At the DFT (PBEsol) level, CHf₂N₃Zr₂ in Imm2 (-1% biaxial strain in the (010) plane) shows a N(E) within ~0.2 eV of EF of 0.263 states/eV per atom, a strain-induced change in total energy of 5.156 meV per atom and a half-trace of the in-plane stress tensor (compression negative) of -6.971 GPa.